At the LDA level, trigonal ordered SnCd2Se0.5Te2.5 [P3m1] (remark: doubtful) shows a density of states within about 0.4 eV of the Fermi energy of 0.303 states/eV per atom.

At the optB88-vdW level, orthorhombic TaVIr2O8 [Immm] (-0.5% (001) biaxial strain) shows a density of states within about 0.4 eV of the Fermi energy of 0.388 states/eV per atom, a spin polarisation near the Fermi level of 28.86 % and a max. atomic spin moment ms of 1.040 μ_B.

According to BEEF-vdW, trigonal ordered Ga2.5Al0.5N2Sb [P3m1] (remark: doubtful) has a density of states within about 0.4 eV of the Fermi energy of 0.225 states/eV per atom.

At the TPSS level, monoclinic CGe2Pb3Si2 [Cm] shows a density of states within about 0.4 eV of the Fermi energy of 0.163 states/eV per atom.